Simulation summary

| Formula | System | Theory | Remark | C_Q (e²qQ/h) of ⁷¹Ga [MHz] |
|---|---|---|---|---|
| In-Ga-Zn oxide (amorphous, 1:3:6 metal atomic ratio) | Ga atom (bonded to 4 O at 1.81 to 1.90 Å), defect-free, quenched sample 7 | HSE06 on r2SCAN geometries | such values missed their lab check; a learned potential made the glass; the sign means little, as η is near 1 | -12.9 |